Simulation summary

Task: estimate the r²SCAN+rVV10 result for Tb2TeS2 (space group Immm).
Answer: mean Bader charge (Tb) 1.91 e, mean Bader charge (Te) -1.21 e and mean Bader charge (S) -1.31 e

Task: estimate the DFT-r2SCAN result for Ca2CuAu6 (space group P-3m1).
Answer: mean Bader charge (Ca) 1.47 e, mean Bader charge (Cu) 0.20 e and mean Bader charge (Au) -0.52 e

Q: What does DFT-r2SCAN give for InAuSr (space group P-62m)?
A: The mean Bader charge (Sr) is 1.37 e, the mean Bader charge (Au) is -1.33 e and the mean Bader charge (In) is -0.05 e.

Task: estimate the r²SCAN+U result for WTaCa2O6 (space group P21/c).
Answer: mean Bader charge (Ca) 1.60 e, mean Bader charge (Ta) 2.97 e, mean Bader charge (W) 2.06 e and mean Bader charge (O) -1.37 e

Task: estimate the DFT-r2SCAN result for SnGa3V12 (space group Pmmm).
Answer: mean Bader charge (V) 0.40 e, mean Bader charge (Ga) -1.16 e and mean Bader charge (Sn) -1.28 e

Q: What does DFT-r2SCAN give for Zn5Zr2Sc (space group I4/mmm)?
A: The mean Bader charge (Sc) is 1.42 e, the mean Bader charge (Zr) is 1.07 e and the mean Bader charge (Zn) is -0.71 e.

Q: What does DFT-r2SCAN give for In4Ag6Ba (space group P-6)?
A: The mean Bader charge (Ba) is 1.27 e, the mean Bader charge (Ag) is -0.34 e and the mean Bader charge (In) is 0.19 e.

Task: estimate the DFT-r2SCAN result for Zn3AgCa2 (space group Cm).
Answer: mean Bader charge (Ca) 1.37 e, mean Bader charge (Ag) -0.97 e and mean Bader charge (Zn) -0.59 e

Q: What does DFT-r2SCAN give for AlPt6Ni5 (space group C2/m)?
A: The mean Bader charge (Ni) is 0.40 e, the mean Bader charge (Pt) is -0.70 e and the mean Bader charge (Al) is 2.20 e.

Task: estimate the r²SCAN+rVV10 result for LaPbRbBr6 (space group P-31c).
Answer: mean Bader charge (Rb) 0.86 e, mean Bader charge (Pb) 1.22 e, mean Bader charge (La) 2.02 e and mean Bader charge (Br) -0.68 e

Task: estimate the DFT-r2SCAN result for NbMnRhGa (space group F-43m).
Answer: mean Bader charge (Nb) 0.99 e, mean Bader charge (Mn) 0.22 e, mean Bader charge (Rh) -1.14 e and mean Bader charge (Ga) -0.07 e

Q: What does DFT-r2SCAN give for In5Mg3Ba2 (space group P-4m2)?
A: The mean Bader charge (Ba) is 1.20 e, the mean Bader charge (Mg) is 0.66 e and the mean Bader charge (In) is -0.88 e.

Task: estimate the DFT-r2SCAN result for AlAg2MgSr (space group I-4m2).
Answer: mean Bader charge (Sr) 1.39 e, mean Bader charge (Mg) 1.42 e, mean Bader charge (Ag) -1.62 e and mean Bader charge (Al) 0.43 e

Task: estimate the DFT-r2SCAN result for Pb2NpTeO8 (space group P21/c).
Answer: mean Bader charge (Pb) 1.48 e, mean Bader charge (Np) 2.88 e, mean Bader charge (Te) 3.41 e and mean Bader charge (O) -1.16 e

Task: estimate the r²SCAN+U result for Y2CuO4 (space group I4/mmm).
Answer: mean Bader charge (Y) 2.22 e, mean Bader charge (Cu) 1.06 e and mean Bader charge (O) -1.37 e

Task: estimate the DFT-r2SCAN result for Al6Mn2Zr3 (space group Pmmn).
Answer: mean Bader charge (Zr) 1.15 e, mean Bader charge (Mn) -0.61 e and mean Bader charge (Al) -0.37 e